Simulation summary

NaSr2IO6 in #14 | r²SCAN | gap slope with pressure: 63.3 meV/GPa | theoretical gap slope with log volume: -5.02 eV | theoretical least direct gap slope with log volume: -4.76 eV | hydrostatic bulk modulus: 79.2 GPa